First-principles data

compound	symmetry	case	theory	remark	mean electron effective mass [electron masses]	observed
Si2H12B2N2	No. 14	-	LDA	-	0.87	-
lead zirconium tin oxide (Pb2ZrSnO6)	No. 25	(001) biaxial strain, ε = +1%	PBEsol	-	0.35	-
ordered Cs2AuSb0.5P0.5	No. 38	-	TM	-	0.42	-
Ag2SiO3 (silver metasilicate)	No. 19	uniaxial [010] strain of +1.6%	r²SCAN	-	0.50	-
LaMnSbO6	No. 149	-	HSE06	doubtful	1.81	-
monoclinic benzene (C6H6)	P21/c	+3% biaxial strain in the (001) plane	r²SCAN+D3(BJ)	-	1.41	-
chalcopyrite zinc silicon arsenide	No. 122	+3.6% strain along [001], no Poisson relaxation	HSE06	-	0.09	-
CrGeF4	C2/c	-	HSE06	not the ground state	1.78	-
orthorhombic tridymite (SiO2)	C2221	+1.8% shear strain between [001] and [100]	HSE06	-	0.57	SiO2 (amorphous): electron mass 0.5 m_e (film, tunnelling effective mass, thermally grown thin oxide, Fowler-Nordheim tunnelling)
AgGa2S3Cl	No. 8	-	AK13	-	0.52	-
C14H4S12	No. 2	(001) biaxial strain, ε = -2%	r²SCAN+D3(BJ)	-	2.44	-
CdTe (cadmium telluride)	No. 136	+2.25% [001]/[110] shear strain	BLYP	-	0.07	unstrained CdTe (zincblende, F-43m): electron mass 0.096 m_e (298 K)
yttrium lutetium aluminum oxide (YLuAl2O6)	No. 164	uniaxial [1-100] strain of +2%	PBEsol	-	0.38	-
ordered Sr5N2Se0.5S1.5	No. 1	(010) biaxial strain, ε = -1%	r²SCAN	-	0.31	-
AgSbS16F6	C2/c	at 2 GPa	LDA	-	3.42	-
cubic calcium fluoride	-	-	LDA	-	0.54	-